Within scalar-relativistic CCSD(T), the Ge–Y pair (neutral atoms, isolated) (lowest-energy electronic solution found, head-on encounter, energy as E_CM) (remark: not checked against measurements) is found to have a distance of closest approach (at 3000 eV) of 0.4328 Å.

An In atom (bonded to 5 O; 3.59 Å from the defect) at interstitial H (charge -1; as H on metal; nearest metals Zn at 1.7 Å, In at 1.9 Å, Zn at 2.6 Å, Zn at 3.4 Å and Ga at 3.4 Å) in amorphous-phase InGaZnO4 was studied in LAK on r2SCAN geometries (remark: such values missed their lab check, which had only other elements; a learned potential made the glass; usually not the lowest form at this charge), where its quadrupole coupling C_Q of ¹¹⁵In equals 115 MHz.